| crystal | symmetry | case | functional | wavenumber of the lowest-lying optical phonon at the Brillouin zone centre (negative if imaginary) [cm⁻¹] |
|---|---|---|---|---|
| PbSnGe2 | No. 26 | -0.8% biaxial strain in the (001) plane | DFT (PBEsol) | 23.94 |